First-principles data

Q: What does r2SCAN+rVV10 give for the bismuth scandium sulfide Bi₃ScS₆ (#14)?
A: The volume per atom is 24 Å^3/atom.

Task: estimate the r2SCAN result for the copper zinc tantalum nitride CuZn₂Ta₂N₅ (#36).
Answer: volume per atom 13 Å^3/atom

Task: estimate the r2SCAN result for the sodium gallium telluride NaGaTe₂ (#1) (no spin).
Answer: volume per atom 33 Å^3/atom

Task: estimate the r2SCAN result for the sodium gadolinium osmium silicide NaGdOs₃Si₃ (#129).
Answer: volume per atom 18 Å^3/atom

Task: estimate the r2SCAN+rVV10 result for InSbO₂F₄ (#14).
Answer: volume per atom 13 Å^3/atom

Q: What does r2SCAN give for the tantalum selenide Ta₃Se₂ (#139)?
A: The volume per atom is 20 Å^3/atom.

Task: estimate the r2SCAN result for the Fe-Co-Ga compound Fe₃CoGa (#8).
Answer: volume per atom 12 Å^3/atom

Q: What does r2SCAN give for ordered Zr₀.₅Ti₀.₅Zn₂ (#216)?
A: The volume per atom is 16 Å^3/atom.

Q: What does r2SCAN give for Tl4In2Cr3HfTi2Se16 (C2)?
A: The volume per atom is 27 Å^3/atom.

Q: What does r2SCAN give for YBiO3 (R-3)?
A: The volume per atom is 17 Å^3/atom.

Q: What does r2SCAN give for the Ru-Ta-In compound Ru₂TaIn (#225)?
A: The volume per atom is 16 Å^3/atom.

Q: What does r2SCAN give for FeCo2Si3 (P212121)?
A: The volume per atom is 11 Å^3/atom.

Q: What does r2SCAN+U give for Mn15O16 (I41/amd)?
A: The volume per atom is 11 Å^3/atom.

Task: estimate the r2SCAN+rVV10 result for Ag2In2Te3Se (C2).
Answer: volume per atom 32 Å^3/atom

Task: estimate the r2SCAN result for the lanthanum zirconium nitride LaZrN₂ (#166).
Answer: volume per atom 15 Å^3/atom

Q: What does r2SCAN+rVV10 give for BaZnAsF (#129)?
A: The volume per atom is 21 Å^3/atom.

Task: estimate the optB86b-vdW result for Cs₄Li₂MgHfAs₄ (#121).
Answer: volume per atom 30 Å^3/atom

Q: What does r2SCAN+U give for the silver molybdenum oxide AgMo₃O₁₀ (#52)?
A: The volume per atom is 20 Å^3/atom.

Task: estimate the HSE06 result for the lithium copper sulfide Li₃CuS₂ (#72).
Answer: volume per atom 16 Å^3/atom

Task: estimate the r2SCAN+rVV10 result for the Ra-La-Ga compound RaLa₃Ga₄ (#59).
Answer: volume per atom 30 Å^3/atom

Q: What does r2SCAN give for the manganese bismuth telluride Mn₂BiTe (#187)?
A: The volume per atom is 25 Å^3/atom.

Task: estimate the r2SCAN+rVV10 result for Ag2HfI2Cl4 (P2/c).
Answer: volume per atom 29 Å^3/atom

Task: estimate the r2SCAN+rVV10 result for the actinium niobium oxide AcNbO₄ (#36).
Answer: volume per atom 14 Å^3/atom

Q: What does HSE06 give for WCS (#186)?
A: The volume per atom is 12 Å^3/atom.